First-principles data

- bare (0001) surface of α-quartz SiO2, capped by siloxane (Si–O–Si) bridges, etch step (*O)3SiF + HCl(g) → (*O)2SiClF + *OH (HCl breaking the Si-O back bond; once the site has reacted with 1 HF), 1.44 nm² supercell: r²SCAN+rVV10 (remark: charges from the smooth valence density) total Bader charge of the gas-derived atoms at the transition state -0.03 e, sum of the Bader charges of the atoms from the gas phase (products adsorbed) -0.07 e
- bare monoclinic ZrO2(-111), reaction Ti(OiPr)4 → Ti(OiPr)3* + OiPr* (dissociative adsorption), 1.33 nm² cell: r²SCAN+rVV10 (remark: the saddle covers only a later part of the step; charges from the smooth valence density) total Bader charge of the atoms that came from the gas, at the transition state -0.15 e